First-principles data

| Formula | Space group | Case | Method | Remark | Result | experimental value |
|---|---|---|---|---|---|---|
| BaCuRuAs$_{2}$ | I$\bar{4}$m2 | - | DFT-r2SCAN | - | density of states within about 0.4 eV of the Fermi level 0.706 states/eV per atom | - |
| AlScN2 | P3m1 | - | r2SCAN+rVV10 | doubtful: it includes the strain energy of another functional's geometry | energy of formation -1.8 eV/atom | - |
| GdCuInO$_{4}$ | I4mm | - | DFT-PBEsol | - | lattice constant a 3.831 Å; lattice constant c 11.47 Å; density 7.885 g/cm³; mean distance to the nearest neighbour 2.083 Å; shortest distance from O to its first shell of neighbours 1.917 Å; longest distance from O to its first shell of neighbours 2.273 Å | - |
| CoVO4 | Cmmm | +2% biaxial strain in the (100) plane | DFT (LDA) | - | calculated band gap 0.0 eV | - |
| AgCo$_{3}$ | Pm$\bar{3}$m | constrained to the RhCo$_{3}$ lattice | MACE-MPA-0 (machine-learned potential) | - | longitudinal speed of sound in a polycrystal 5.849 km/s; transverse speed of sound in a polycrystal 3.014 km/s; elastic Debye temperature 439.1 K | - |
| HfTiSi2 | Cmmm | - | PBEsol+SOC | - | density of states within about 0.2 eV of the Fermi level 0.467 states/eV per atom | - |
| half-Heusler zirconium nickel stannide | - | (001) plane strained biaxially by +2%, remaining dimensions unchanged | GW (G₀W₀@PBE) | - | calculated band gap 0.9 eV | unstrained ZrNiSn (half-Heusler, F-43m): band gap = 0.66 eV (single crystal, ARPES) |
| Ag$_{2}$TaNbO$_{6}$ | R3 | +4.5% (0001) biaxial strain | DFT-PBEsol | - | energy relative to the unstrained cell 31.06 meV/atom; mean in-plane stress, positive in tension 8.916 GPa | - |